DFT results

MACE-MPA-0 (machine-learned potential) predicts that UMn4P2 [P42/mnm] has an elastic modulus C11 of 137.4 GPa, an elastic modulus C12 of 220.2 GPa, an elastic modulus C13 of 133.4 GPa, an elastic modulus C33 of 292.0 GPa and an elastic modulus C44 of 89.65 GPa.
PET-OMat-S (machine-learned potential) gives C40 tantalum digermanide [P6_422, #181] a formation energy of -0.23 eV per atom.
r²SCAN gives Cs2RuF2I4 [I4/mmm] a formation energy of -1.54 eV per atom.
HSE06+D3(BJ) gives a free-standing 2D crystal of ScLuS2Br2 [Pmm2, #25] (2 layers thick) a calculated smallest valence-to-conduction band gap at the same k-point of 3.351 eV and a hole effective mass mh* harmonically averaged over directions of 0.452 m0.
r²SCAN gives the CoIr8(100) surface [I4/mmm, #139] (d_slab = 16.1 Å) an electronic DOS in a window of about ±0.2 eV centered on the Fermi energy of 1.099 states/eV per atom, an electron spin polarization in an energy window around EF of 1.29 % and a largest atomic spin magnetic moment of 2.036 Bohr magnetons.
r²SCAN gives a slab model of the (010) surface of Bi7La3 (film thickness ~13 Å) a calculated band gap of 0.00 eV.
HSE06 predicts that Ga replacing Ge (GaGe) (6-fold site) in Al6Ge5 [R-3c, #167] (substituted fraction x = 1/30) has a calculated width of the largest electronic gap close to EF of 0.710 eV and a calculated ε(lowest unoccupied) − ε(highest occupied) of 0.000 eV.
PBEsol gives neutral antisite Cd on the Te sublattice (CdTe) (site 6 of 6) in ordered Cd0.5Hg0.5Te [P3m1, #156] (supercell size: 36 atoms, reference: pure elements) a formation enthalpy of 1.93 eV.
r²SCAN gives a neutral vacancy on the Co sublattice (VCo) (site 2 of 4) in Co12MoNb2Ta [I4mm, #107] (32-atom supercell) an electronic DOS in a window of about ±0.4 eV centered on the Fermi energy of 0.840 states/eV per atom.
PET-OMat-S (machine-learned potential) gives HgZn4S2Te3 [Cm] (remark: without LO-TO splitting) a highest-frequency Γ mode without LO–TO splitting of 284 1/cm.
r²SCAN predicts that hafnium(IV) sulfide [Fd-3m, #227] has an average volume per atom of 23.1 Å3/atom.
HSE06 gives the ordered AlP0.5Sb0.5(010) surface [Pmc2_1, #26] (d_slab = 14.2 Å) a calculated band gap of 1.10 eV.
PBEsol predicts that SnRhLu [P31m, #157] has an electronic DOS in a window of about ±0.4 eV centered on the Fermi energy of 0.549 states/eV per atom.
r²SCAN gives Hg replacing Ga (HgGa) in Ga4Pt4Ca3 [I-42m, #121] (substituted fraction x = 1/12) a substitution energy of 1.30 eV.
PET-MAD-S 1.6 (machine-learned potential) gives the (001) surface of HfTi2Sb [Cmcm] (3.9 Å film) an E_surf of 1.77 J/m^2.
PBEsol predicts that TiAl4GeO10 [Amm2, #38] has a calculated width of the largest electronic gap close to EF of 3.247 eV and a calculated ε(lowest unoccupied) − ε(highest occupied) of 3.247 eV.